Calculated properties

PBEsol+DMFT run on Ti6Y2N (P-3m1), at 3 GPa finished: maximum long-time d-shell magnetic moment in the paramagnetic phase = 0.176 Bohr magnetons, largest instantaneous d-shell magnetic moment = 1.635 Bohr magnetons, quasiparticle mass enhancement factor m*/mb = 1.217
PBEsol+DMFT run on rhombohedral MnFe3Si4 (No. 146), ε_biax = +0.8% in the (0001) plane finished: maximum long-time d-shell magnetic moment in the paramagnetic phase = 0.574 Bohr magnetons, largest instantaneous d-shell magnetic moment = 1.898 Bohr magnetons, quasiparticle mass enhancement factor m*/mb = 1.524
PBEsol+DMFT run on orthorhombic CrPt5 (No. 65) finished: maximum long-time d-shell magnetic moment in the paramagnetic phase = 3.152 Bohr magnetons, largest instantaneous d-shell magnetic moment = 3.481 Bohr magnetons
PBEsol+DMFT run on cubic CrPt2Sn (No. 225) (remark: not the ground state) finished: maximum long-time d-shell magnetic moment in the paramagnetic phase = 4.128 Bohr magnetons, largest instantaneous d-shell magnetic moment = 4.244 Bohr magnetons
PBEsol+DMFT run on tetragonal Zr2NbSb (No. 123) finished: maximum long-time d-shell magnetic moment in the paramagnetic phase = 0.145 Bohr magnetons, largest instantaneous d-shell magnetic moment = 1.719 Bohr magnetons, quasiparticle mass enhancement factor m*/mb = 1.061
PBEsol+DMFT run on tetragonal Ti4CoIr8Al3 (No. 123), under 8 GPa finished: maximum long-time d-shell magnetic moment in the paramagnetic phase = 1.832 Bohr magnetons, largest instantaneous d-shell magnetic moment = 2.047 Bohr magnetons
PBEsol+DMFT run on tetragonal CdPd5Zn2 (No. 139) finished: maximum long-time d-shell magnetic moment in the paramagnetic phase = 0.025 Bohr magnetons, largest instantaneous d-shell magnetic moment = 0.545 Bohr magnetons, quasiparticle mass enhancement factor m*/mb = 1.006
PBEsol+DMFT run on V3GeN2 (P63/mmc) finished: maximum long-time d-shell magnetic moment in the paramagnetic phase = 0.427 Bohr magnetons, largest instantaneous d-shell magnetic moment = 1.856 Bohr magnetons, quasiparticle mass enhancement factor m*/mb = 1.502
PBEsol+DMFT run on MnGeO2 (Cmc21), +2% biaxial strain in the (010) plane, other dimensions held finished: maximum long-time d-shell magnetic moment in the paramagnetic phase = 4.785 Bohr magnetons, largest instantaneous d-shell magnetic moment = 4.808 Bohr magnetons
PBEsol+DMFT run on 1T-PdSe2 finished: maximum long-time d-shell magnetic moment in the paramagnetic phase = 0.037 Bohr magnetons, largest instantaneous d-shell magnetic moment = 0.960 Bohr magnetons, quasiparticle mass enhancement factor m*/mb = 1.035
PBEsol+DMFT run on orthorhombic Co3Cu3Sn2 (No. 47), uniaxial [010] strain of +1% finished: maximum long-time d-shell magnetic moment in the paramagnetic phase = 0.821 Bohr magnetons, largest instantaneous d-shell magnetic moment = 1.529 Bohr magnetons, quasiparticle mass enhancement factor m*/mb = 2.154
PBEsol+DMFT run on tetragonal CsFe2As2 (No. 139) finished: maximum long-time d-shell magnetic moment in the paramagnetic phase = 0.859 Bohr magnetons, largest instantaneous d-shell magnetic moment = 1.932 Bohr magnetons, quasiparticle mass enhancement factor m*/mb = 2.088
PBEsol+DMFT run on tetragonal CoNiP (No. 129), ε_biax = +3% in the (100) plane finished: maximum long-time d-shell magnetic moment in the paramagnetic phase = 0.091 Bohr magnetons, largest instantaneous d-shell magnetic moment = 1.394 Bohr magnetons, quasiparticle mass enhancement factor m*/mb = 1.322
PBEsol+DMFT run on Mo3VS8 (P-6m2), +1.5% biaxial strain in the (0001) plane, other dimensions held finished: maximum long-time d-shell magnetic moment in the paramagnetic phase = 0.516 Bohr magnetons, largest instantaneous d-shell magnetic moment = 1.823 Bohr magnetons, quasiparticle mass enhancement factor m*/mb = 1.507
PBEsol+DMFT run on Ni (Fm-3m), -0.75% uniaxial strain along [111] finished: maximum long-time d-shell magnetic moment in the paramagnetic phase = 0.313 Bohr magnetons, largest instantaneous d-shell magnetic moment = 1.038 Bohr magnetons, quasiparticle mass enhancement factor m*/mb = 2.231
PBEsol+DMFT run on trigonal CaMgPd2Si2 (No. 164) finished: maximum long-time d-shell magnetic moment in the paramagnetic phase = 0.012 Bohr magnetons, largest instantaneous d-shell magnetic moment = 0.672 Bohr magnetons, quasiparticle mass enhancement factor m*/mb = 1.005